Crystal  Case  Method  Remark  Ga 2p core-level shift (CLS) from the mean Ga binding energy in the pristine film [eV]
low-density non-crystalline InGaZnO4 (mass density 5.24 g/cm³)  Ga atom (neighbours O at 1.90, 1.92, 2.04 and 2.05 Å; H at 1.55 Å; nearest metal In at 2.93 Å; 1.55 Å from the defect) at interstitial H (charge -1; as H on metal; nearest metals Ga at 1.5 Å, Zn at 2.7 Å, Ga at 2.8 Å, Ga at 3.0 Å and In at 3.0 Å)  r2SCAN ΔSCF  not checked against measurements; a learned potential made the glass; usually not the lowest form at this charge; without the cell's charged background, about 0.2 eV higher per unit of positive charge  0.10